First-principles data

[r²SCAN+rVV10] MnSb2F12 in P-1, sheet, 1 layer: valence band maximum below the vacuum level = 8.39 eV